Calculated properties

amorphous Al2O3 with 7.2 OH per 100 Å² of surface, reaction [C2H5O]* + MoO2Cl2 → Cl* + [C2H5O]MoO2Cl at a full inhibitor layer of ethanol (bound by EtOH + OH* → C2H5O* + H2O; 5.4 per nm²), supercell area 1.11 nm², p_gas = 10 Pa / transition-state theory on ωB97M-V//r2SCAN+rVV10 (remark: not checked against measurements; an unconfirmed saddle; one patch of a glass that a learned potential made; the separated products may be too high; the slab has a lower form; with estimated vibrations) / log10 of the net turnover frequency in s⁻¹ at 250 °C, neglecting competing reactions: 3.1 / log10 of the net turnover frequency in s⁻¹ at 400 °C, neglecting competing reactions: 2.2 / log10 of the net turnover frequency in s⁻¹ at 550 °C, neglecting competing reactions: 1.6
amorphous In-Zn oxide (In:Zn = 1:1), O atom (neighbours Zn at 1.91 Å (which has 4 O), Zn at 1.95 Å (4 O), In at 2.09 Å (6 O)), defect-free, quenched sample 2, 1 eV broadening, energy scale calibrated to ZnO's measured peak / r2SCAN with a full core hole (remark: not checked against measurements; a learned potential made the glass) / O K-edge absorption cross section at the 1st of 3 peaks: 0.84 Mb / X-ray absorption cross-section σ at the 2nd of 3 O K-edge peaks: 0.68 Mb / σ_peak (O K-edge XAS, peak 3 of 3): 0.46 Mb
N occupying the oxygen site in amorphous 2:1:1 In-Ga-Zn oxide, oxygen site, original nearest neighbors: Zn 1.97 Å, In 2.16 Å, In 2.18 Å, In 2.26 Å / HISS (remark: a learned potential made the glass; not checked against measurements, and a related check on crystals missed; a single hole may be bound too weakly; one site in one model) / (+1/0) thermodynamic transition level below the conduction band edge: 1.45 eV / (0/-1) thermodynamic transition level below the conduction band edge: 1.23 eV / (+1/0) thermodynamic transition level above the valence band edge: 1.91 eV / (0/-1) thermodynamic transition level above the valence band edge: 2.13 eV
*NH3 + *F → *NH2 + *HF on Cu(111) / optB88-vdW//rev-vdW-DF2 (remark: the same calculation in rev-vdW-DF2 missed its lab check; the top lies below the separated reactants or products) / energy barrier measured from the isolated adsorbed reactants: 0.74 eV
SiC (silicon carbide) (#186), glide on (0001) with slip vector 1/3[-1100], 4H polytype, glide set, 2% biaxial tensile strain / PBEsol on r2SCAN geometries (remark: not checked against measurements) / unstable stacking fault energy γ_usf with relaxation only normal to the slip plane: 2688 mJ/m² / generalized stacking fault energy (GSFE) at the end of the slip path, relaxed only normal to the fault plane: 19.3 mJ/m²
amorphous multicomponent oxide with In, Ga and Zn cations in a mole ratio of 2:1:2, O atom (neighbours Ga at 1.81 Å (which has 4 O), Ga at 1.88 Å (5 O), Zn at 1.93 Å (5 O)), quenched structure 3, no defects, broadening of 1 eV, energy axis shifted so the ZnO peak matches experiment / LAK with a full core hole on r2SCAN geometries (remark: not checked against measurements; a learned potential made the glass) / O K-edge absorption cross section at the 1st of 3 peaks: 1.17 Mb / X-ray absorption cross-section σ at the 2nd of 3 O K-edge peaks: 0.81 Mb / σ_peak (O K-edge XAS, peak 3 of 3): 0.36 Mb
the aqueous reaction H2O2 + GeF3(GeH3) → H2O + GeF3(OGeH3), undissociated molecules at 1 mol/L in pure water, no explicit solvent / ωB97M-V/C-PCM//B3LYP-D4 (remark: checked against only a few measurements) / ΔG_rxn at 25 °C: -334.5 kJ/mol
N on O's site in amorphous InGaZnO4 of low density (5.24 g/cm³), at an O site originally bonded to Ga at 1.86 Å, Ga at 1.90 Å, Zn at 2.03 Å, Zn at 2.27 Å / DD-PBE0 (remark: a learned potential made the glass; not checked against measurements, and a related check on crystals missed; one site in one model) / O vacancy filling energy relative to ½N2 (q = 0 empty, q = -1 filled, EF at the CBM, negative if exothermic): -1.40 eV / O vacancy filling energy relative to ½N2 (q = +2 empty, q = -1 filled, EF at the CBM, negative if exothermic): -1.95 eV
pristine Ru(0001), reaction triazole → C2H3N3* (with its ring open; triazole = 1,2,4-triazole), supercell area of 1.01 nm² / optB88-vdW//r2SCAN+rVV10 (remark: not checked against measurements) / reaction energy from the separated reactants to the adsorbed products, with the surface annealed: -3.00 eV
the aqueous cleavage of the Ge-O bond of Ge(GeH3)3-OH (a cluster model of germanium) by HCl, 3 further explicit waters, etchant at 1 mol/L, its parts already together, direct path with no adduct / ωB97M-V/SMD//B3LYP-D4 (remark: this method missed its lab check) / electronic energy of the pre-reaction complex with respect to the separated reactants: -54.4 kJ/mol / electronic energy of the transition state relative to the separated reactants (Ge-Cl forms, Ge-O breaks and 2 H transfers): -30.6 kJ/mol / relative electronic energy of the product complex (separated reactants set to zero): -73.0 kJ/mol
Br atom adsorbed on the clean Ir(111) surface, coverage of 0.98 nm⁻² / r2SCAN+rVV10 / net Bader charge of the adsorbate: -0.21 e / adsorbate-induced work-function shift, Δφ: -0.33 eV / size of the Hirshfeld-partitioned spin moment on the adsorbed species: 0.00 Bohr magnetons
H2NCH2CH2NH2-assisted aqueous reaction Si(NHSiH3)2F-NHSiH3 + H2O (Si–N cleavage, silicon nitride cluster model), plus 3 explicit H2O, etchant conc. 1 M, proceeding associatively on a path other than the lowest found / LC-ωPBE-D3(BJ)/SMD//B3LYP-D4 (remark: this method missed its lab check; ωB97M-V's Si-N barriers are far below those from measured etch rates) / ΔG‡(25 °C, largest rise from reactants or any earlier minimum): 49.4 kJ/mol
gas-phase dissociative electron attachment e⁻ + AlMeF2 → AlF2 + CH3⁻ / CCSD(T)//ωB97X-D3(BJ) (remark: not checked against measurements) / Eth (thermochemical, 0 K): 3.57 eV
gas-phase electron-impact dissociative ionization ReOCl3 + e⁻ → Cl⁺ + ReOCl2 + 2e⁻ / r2SCAN-D4//ωB97X-D3(BJ) (remark: not checked against measurements) / Eth (thermochemical, 0 K): 16.36 eV
InP (F-43m) at a substitutional Mg doping level of 3.1×10²⁰ cm⁻³ (In-site dopant fraction x = 1.56%), periodically arranged neutral impurities, cell dimensions from r2SCAN+rVV10 for the undoped crystal, no spin-orbit interaction / LAK on r2SCAN geometries (remark: not checked against measurements) / depth of the Fermi level below the VBM (pristine host, same hole density, compensating jellium): 0.105 eV
interstitial H at the metastable form of the coincidence interface of Al-terminated θ-CuAl2(001) with Ta-terminated WC-type TaN(0001), one solute atom per 1.08 nm², matched at 3:15 surface cells, rotated by 15°, TaN strained by 0.1% and -3.7% / DFT-PBEsol (remark: the same calculation in r2SCAN missed its lab check; an idealized interface, with no sites tried inside the TaN; the clean interface may be only metastable; the fracture surfaces are metastable; the conductor would break within itself first) / Rice-Wang strengthening energy per solute atom (positive = strengthening, negative = embrittling), solute remaining on the TaN surface: -1.23 eV
β-Si3N4(0001) with NH2 and NH coverages of 6.0 and 6.0 nm⁻², band of the antisymmetric N-H stretch of weakly hydrogen-bonded NH2 bonded to Si (one mode per cell) at the reacting site after the step N-H* + HfCp(NMe2)3 → N-Hf(C5H5)(NMe2)2* + HNMe2, simulation cell of 1.5 nm² / r2SCAN+rVV10 (remark: the product may have lower forms) / average length of the stretching bonds: 1.011 Å / bond-parallel Cartesian force constant k∥ between the two bonded atoms: 41.9 eV/Å² / H···N hydrogen bond distance: 2.28 Å
hydroxyl-covered monoclinic HfO2(-111) with OH densities of 2.3 nm⁻² (terminal) and 2.3 nm⁻² (bridging), N atom (in C4H13HfN2; bonded to 2 C and Hf) of the adsorbed product of the step O-Hf(NMe2)3* → O-HfH(NMe2)2* + MeN=CH2 (earlier: Hf(NMe2)4 binds at O-H and loses NMe2 as HNMe2), surface coverage 0.76 nm⁻² / r2SCAN ΔSCF on r2SCAN+rVV10 geometries (remark: not checked against measurements; the product may have lower forms) / N 1s BE shift from N attached to 2 C and one Hf in TDMAHf vapor: -0.29 eV / ΔBE_initial(N 1s) relative to N bound to 2 C and Hf in gas-phase TDMAHf: 0.58 eV / final-state (FS) term of the N 1s CLS vs. N coordinated by 2 C and Hf in a free TDMAH molecule: -0.87 eV
gaseous Rh(O2CH), name: (formato)rhodium / B2GP-PLYP-D3(BJ)//ωB97X-D3(BJ) (remark: not checked against measurements) / VIE: 8.90 eV / adiabatic ionisation potential (AIP): 8.42 eV / vertical electron affinity: 0.94 eV
HF precursor or reactant on an unpassivated β-Ga2O3(010) surface, coverage 0.73 per nm², reacted: split into F (on Ga) and H (on O), 1 F-H bond opened / ωB97M-V//r2SCAN+rVV10 (remark: not checked against measurements; the surface is metastable, as it has a lower form) / reaction energy for chemisorption from the gas, with reaction at the surface (negative = exothermic): -2.60 eV
removal of one neutral hydrogen atom from gaseous InH2F⁻ to leave InHF⁻ / ωB97M-V//ωB97X-D3(BJ) (remark: not checked against measurements) / reaction energy for dissociation at 0 K: 1.82 eV
clean GaN (10-10) facet, reaction Be (adatom) + Ga (top layer) → Be (top layer) + Ga (adatom) (an adatom's exchange into the top layer), surface supercell of 1.32 nm² / r2SCAN+rVV10 / ZPE correction to the barrier: -0.03 eV / zero-point energy correction to the reaction energy: 0.01 eV
Ta2N (P-31m), Li migration by the vacancy mechanism, on Ta's site, paired with a vacancy of Ta / PBEsol on r2SCAN geometries (remark: the same calculation in r2SCAN missed its lab check) / activation energy of diffusion at a fixed vacancy concentration: 3.30 eV
wurtzite aluminum nitride, pair made of a H interstitial defect and the N self-interstitial (H_{i}–N_{i}), charge +1, spin 1/2, about C1 symmetry, nucleus: Al with 4 N at 1.84 to 1.93 Å, 2.73 Å from the atom with the most spin / r2SCAN on HSE06 geometries / ²⁷Al nuclear quadrupole coupling constant (NQCC): 14.4 MHz / spin density integrated over the atom's Voronoi cell: 0.020 electrons